formula  symmetry  method  result
orthorhombic Si$_{7}$Y$_{4}$  Pmm2  r2SCAN  colour CIELAB (L*) 78; colour CIELAB (a*) 2; colour CIELAB (b*) 1; colour CIELAB (C*) 3
BaMg2Bi2  Fddd  r2SCAN+rVV10  nearest neighbours (Mg–Bi) 2.86 Å; nearest neighbours (Ba–Bi) 3.49 Å
Ba2AgZn3  Fmmm  r2SCAN  field gradient Vzz (Ag) 10.9 ×10²¹ V/m²; field gradient's asymmetry (Ag) 0.03
monoclinic InSbTe$_{2}$  P2$_{1}$/m  r2SCAN+rVV10  volume 31.3 Å³ per atom